r2SCAN gives PtGe4S2Te3 in Cm (remark: doubtful: it includes the strain energy of another functional's geometry) a formation energy of -0.01 eV per atom. PBEsol predicts that Cu2CrGeSe4 in Pmn2_1 has a formation energy of -0.16 eV per atom. r2SCAN+D4 predicts that Ag5PO4Te in P4/nmm has a formation energy of -0.99 eV per atom. PBEsol gives BaTlO3 in Pm-3m a formation energy of -1.37 eV per atom. PET-OMat-S (machine-learned potential) gives RuCu3Al5 in I-4m2 a formation energy of -0.05 eV per atom. PBEsol gives Pd2Ge in P6_3/mmc a formation energy of -0.44 eV per atom. MACE-MPA-0 (machine-learned potential) predicts that Fe4Pt3Mn in Pmmm has a formation energy of -0.16 eV per atom. BEEF-vdW predicts that ScTaRuIn in P4mm has a formation energy of -0.28 eV per atom. PBEsol predicts that Ir3NiGe4 in Pm has a formation energy of -0.36 eV per atom. vdW-DF3-opt2 predicts that Ag2Al2SeS3 in C2/m (remark: doubtful: it includes the strain energy of another functional's geometry) has a formation energy of -0.65 eV per atom. PBEsol predicts that RuCuF6 in P-31c has a formation energy of -1.65 eV per atom. r2SCAN gives LuScNb2Si2 in Ima2 a formation energy of -0.69 eV per atom. rSCAN gives HfSi (hafnium monosilicide) in Fm-3m (remark: doubtful: it includes the strain energy of another functional's geometry) a formation energy of -0.63 eV per atom. Measurements on HfSi (Pnma) find a formation enthalpy of -142 kJ/mol (298 K). PBEsol predicts that ordered SnSe0.5Te0.5 in P4/mmm has a formation energy of -0.33 eV per atom. PBEsol gives ordered SnS0.2Te0.8 in R-3m a formation energy of -0.31 eV per atom. RPA@PBEsol gives Mn2Zr2CSi2 in I4/mmm (remark: doubtful: it includes the strain energy of another functional's geometry) a formation energy of -0.63 eV per atom.